Computed values

amorphous In-Zn-O with In:Zn = 1:2, Zn atom (bonded to 5 O; 2.48 Å from the defect) at interstitial H (charge -1; as a hydroxyl; nearest metals Zn at 2.5 Å, In at 2.8 Å, Zn at 2.9 Å, Zn at 3.1 Å and In at 3.1 Å) by LAK on r2SCAN geometries (remark: such values missed their lab check; a learned potential made the glass; it may ionize in a larger cell; metals trap two of the electrons, and in HSE06 such forms are almost never as stable as charge +1) -> ⁶⁷Zn C_Q 10.5 MHz
amorphous Ga-Zn-O with Ga:Zn = 1:5, Zn atom (neighbours O at 1.86, 1.93, 1.97 and 2.11 Å; nearest metal Zn at 2.58 Å; 2.84 Å from the defect) at interstitial H (charge +1; as a hydroxyl; nearest metals Zn at 2.4 Å, Ga at 2.5 Å, Zn at 2.6 Å, Zn at 2.6 Å and Zn at 2.8 Å) by DFT (r2SCAN) (remark: such values missed their lab check; a learned potential made the glass; includes a lasting rearrangement of the glass; the sign means little, as η is near 1) -> ⁶⁷Zn C_Q 23.0 MHz, asymmetry parameter of the nuclear quadrupole interaction 0.89
amorphous Ga-Zn oxide (Ga:Zn = 1:2), Zn atom (bonded to 4 O at 1.96 to 2.03 Å), defect-free, quenched sample 4 by LAK on r2SCAN geometries (remark: such values missed their lab check; a learned potential made the glass) -> ⁶⁷Zn C_Q -13.7 MHz
amorphous Ga-Zn oxide (Ga:Zn = 1:1), Zn atom (bonded to 4 O; 2.40 Å from the defect) at interstitial H (charge -1; as a hydroxyl; nearest metals Zn at 2.4 Å, Ga at 2.5 Å, Ga at 2.6 Å, Zn at 2.6 Å and Ga at 2.9 Å) by HSE06 on r2SCAN geometries (remark: such values missed their lab check; a learned potential made the glass; metals trap two of the electrons; the sign means little, as η is near 1) -> ⁶⁷Zn C_Q 16.4 MHz